DFT-PBEsol predicts that K2PbBi2 (Ibam) has a density of states within about 0.4 eV of the Fermi level of 0.563 states/eV per atom and a highest zone-centre vibration of the computed cell of 129.3 cm⁻¹. DFT (r2SCAN) predicts that AgInAt4 (I-4) has a hole mass (harmonic mean over directions) of 0.592 m_e. DFT (LDA) predicts that lead zirconium oxide (PbZrO3) (P2_1/m, no. 11) has a calculated smallest direct gap of 2.966 eV. optB86b-vdW gives Sn2CSi (R3m, no. 160) (remark: doubtful: it includes the strain energy of another functional's geometry) a formation energy of 0.49 eV/atom. MACE-MPA-0 (machine-learned potential) predicts that intermetallic Ni4AgIn (Cmmm, no. 65) has a shear modulus (Hill average) of 46.93 GPa, a Young's modulus (Hill average) of 126.1 GPa, a Poisson's ratio (Hill average) of 0.343, a longitudinal speed of sound in a polycrystal of 4.582 km/s, a transverse speed of sound in a polycrystal of 2.238 km/s and an elastic Debye temperature of 314.2 K. WC predicts that Ga2AlAs3 (gallium aluminum arsenide) (P-3m1, no. 164) has a calculated band gap of 0.00 eV. DFT (LDA) gives Li3TlI4 (lithium thallium iodide) (Cmmm, no. 65) a hole mass (harmonic mean over directions) of 0.624 m_e and a highest zone-centre vibration of the computed cell of 259.6 cm⁻¹. GAM predicts that Al5N2As3 (R3m, no. 160) has a volume of 18.1 Å³/atom. HSE06+D3 predicts that Ga2PbBr6 (gallium lead bromide) (R3, no. 146) (-1.5% biaxial strain in the (0001) plane) has a volume of 34.8 Å³/atom. hybrid DFT (HSE06) predicts that AlCuSi2O6 (R32, no. 155) has a volume of 8.2 Å³/atom. DFT (r2SCAN) predicts that BaHSBr (P6_3mc, no. 186) (on the lattice of BaHSI) has a mean distance to the nearest neighbour of 2.330 Å and a mean distance from the Br site to its 13 nearest neighbours of 3.836 Å. DFT-PBEsol predicts that SnZr2GeO8 (Cmmm, no. 65) has a static dielectric constant of 21.8. DFT (r2SCAN) predicts that KAgSnF6 (potassium silver tin fluoride) (P312, no. 149) has a formation energy of -2.51 eV/atom. PET-MAD-S 1.6+D3(BJ) (machine-learned potential) gives ZnSnBr6 (zinc tin bromide) (R-3, no. 148) an elastic constant C44 of 19.51 GPa, a Poisson's ratio (Hill average) of 0.268, a longitudinal speed of sound in a polycrystal of 3.376 km/s, a transverse speed of sound in a polycrystal of 1.899 km/s and an elastic Debye temperature of 209.4 K. DFT-PBEsol gives intermetallic Cd3Ir2Ag (P4/mmm, no. 123) a formation energy of 0.19 eV/atom. hybrid DFT (HSE06) gives Li7TaO6 (lithium tantalum oxide) (R3, no. 146) (-2.25% biaxial strain in the (11-20) plane, other dimensions held) a calculated band gap of 6.14 eV. DFT-PBEsol predicts that InLuC3N6 (R3, no. 146) has a mean electronic relative permittivity of 4.121, a long-wavelength refractive index (mean over directions) of 2.030 and a birefringence (extraordinary less ordinary index) of 0.603. DFT (r2SCAN) gives ZnSr2O2Br2 (C2/m, no. 12) a mean electron effective mass of 0.38 m_e. HSEsol+SOC predicts that intermetallic Ru3CuAl2 (P4/mmm, no. 123) has a volume of 12.7 Å³/atom. DFT-PBEsol gives Ti3Ge2Si4 (C222) a lowest optical phonon at the zone centre (negative if imaginary) of 127.0 cm⁻¹. DFT (LDA) gives cubic spinel cadmium indium oxide a formation energy of -1.65 eV/atom. DFT-PBEsol predicts that ZnY3C (Pm-3m) has a lowest optical phonon at the zone centre (negative if imaginary) of 73.36 cm⁻¹. DFT (LDA) predicts that Al4Se3S3 (P1) (remark: doubtful: it includes the strain energy of another functional's geometry) has an energy of mixing from Al2Se3 and Al2S3 in the Cc structure of 7.460 meV/atom. r²SCAN+D4 gives SrThCl6 (strontium thorium chloride) (R-3, no. 148) (+1.5% shear strain between [11-20] and [0001]) an energy relative to the unstrained cell of 0.257 meV/atom and a shear stress of 0.172 GPa.